Calculations on AlGaSe4Zn (I-4) with r²SCAN yield a basal-plane hole effective mass of 0.92 m_e and a hole mass parallel to the c-axis of 0.91 m_e. With r²SCAN, we obtain for Ag3Cd2O6Pu (C2/m) a m*h,b of 1.2 m_e, an effective hole mass along a direction tilted 17° from the normal to the a–b plane of 2.1 m_e and a hole effective mass at 17° from the a axis of 2.7 m_e. With r²SCAN+rVV10, we obtain for La3Rb4S8Sb (R-3m) a basal-plane hole effective mass of 0.96 m_e and a hole mass parallel to the c-axis of 17 m_e. With r²SCAN+rVV10, we obtain for C8H4Cl12CuN6 (P-1) a hole effective mass at 8° from [10−1] of 42 m_e. With r²SCAN+rVV10, we obtain for C28H22Cl2N2 (P-1) a hole effective mass at 18° from the a axis of 3.3 m_e, a hole effective mass mh* at 18° from the b* axis of 7.6 m_e and a hole effective mass at 4 degrees from the crystallographic c direction of 26 m_e. Calculations on MnAl2Sb2(PO4)6 (P21/c) with r²SCAN+U yield a hole mass parallel to the c-axis of 1.6 m_e and a m*h,b of 2.6 m_e. With r²SCAN, we obtain for H3K2Na (P-3m1) a basal-plane hole effective mass of 5.2 m_e and a hole mass parallel to the c-axis of 4.2 m_e. Calculations on Ca2F8GaNa (Cmmm) with r²SCAN yield an a-axis hole mass mh,a of 7.3 m_e and a m*h,b of 21 m_e.